Simulation summary

## Si dangling bond backed by two O and one Si near the SiO2/Si(001) interface (model 2), 0.9 Å into the amorphous SiO2 from interface 1, total charge -1, reaction: Si-H + H in a bond of the channel → bare Si + H2
HISS + transition-state theory with a kT/h prefactor results
remark: one path at one site in one model; the bonds that change differ from those named; an end point may not be fully relaxed; more than one step, with one saddle converged; the same calculation in HSE06 missed its lab check
log10 of the ZPE-corrected forward rate constant in s⁻¹ at 125 °C: -3.4
log10 of the ZPE-corrected forward rate constant in s⁻¹ at 400 °C: 3.5

## normal near-interface C-C bond in model 4 of the polar-face SiO2/4H-SiC stack, 1.1 Å into the 4H-SiC from interface 1, the Si face, (0001), of 4H-SiC against SiO2, total charge 0, reaction: C-C + H2 → C-H + H-C
HSE06 + transition-state theory with a kT/h prefactor results
remark: one path at one site in one model; not checked against measurements
log10 of the ZPE-corrected forward rate constant in s⁻¹ at 125 °C: -33.2
log10 of the ZPE-corrected forward rate constant in s⁻¹ at 400 °C: -14.1
decadic logarithm of the ZPVE-corrected rate constant of the reverse reaction in s⁻¹ at 125 °C: -29.5
decadic logarithm of the ZPVE-corrected rate constant of the reverse reaction in s⁻¹ at 400 °C: -11.9

## regular Si-Si bond near the SiO2/Si0.75Ge0.25(001) interface with Si0.75Ge0.25 strained to Si, 1.6 Å into the Si0.75Ge0.25 from interface 1, total charge 0, reaction: Si-Si + HF → Si-F + H-Si
r²SCAN + transition-state theory with a kT/h prefactor results
remark: one path at one site in one model; not checked against measurements
log10 of the ZPE-corrected forward rate constant in s⁻¹ at 125 °C: -10.0
log10 of the ZPE-corrected forward rate constant in s⁻¹ at 400 °C: -0.4